DFT results

reaction 5 Ti(C6H6)2(g) + 3 SiH3CH3(g) → Ti5Si3(s) + 10 C6H6(g) + 3/2 C2H4(g) + 6 H2(g) by r²SCAN+rVV10//rev-vdW-DF2 (remark: this method missed its lab check, putting depositions too far uphill) → electronic reaction energy -2.92 eV, reaction free energy with each gas at 1 bar (200 °C) -8.81 eV, reaction free energy with each gas at 1 bar (300 °C) -9.96 eV, reaction free energy with each gas at 1 bar (400 °C) -11.11 eV
reaction Mo(CH2CHCH2)Cp(CO)2(g) + 7 N2H4(g) → Mo(s) + CH3CHCH2(g) + 5 HCN(g) + 2 CO(g) + 9 NH3(g) by optB88-vdW//rev-vdW-DF2 (remark: this method missed its lab check, putting depositions too far uphill) → electronic reaction energy -1.85 eV, reaction free energy with each gas at 1 bar (200 °C) -9.51 eV, reaction free energy with each gas at 1 bar (300 °C) -10.92 eV, reaction free energy with each gas at 1 bar (400 °C) -12.33 eV
reaction Rh(EtCp)(CO)2(g) + 5/14 CH3CH(CH3)OH(g) → Rh(s) + 5/7 cyclo[C(CHCH3)CHCHCHCH](g) + 5/14 CH3C(CH2)OH(g) + 2 CH2CO(g) by r²SCAN+rVV10//rev-vdW-DF2 (remark: this method missed its lab check, putting depositions too far uphill) → electronic reaction energy 3.05 eV, reaction free energy with each gas at 1 bar (200 °C) 1.47 eV, reaction free energy with each gas at 1 bar (300 °C) 1.19 eV, reaction free energy with each gas at 1 bar (400 °C) 0.90 eV